Computed values

* the reaction cyclo[CCH2CH2CHCHCH2CHCH]* + O* → cyclo[CCCH2CH2CHCHCH2CH]* + OH* on Rh(211): RPBE//rev-vdW-DF2 activation energy relative to the separately adsorbed reactants 1.59 eV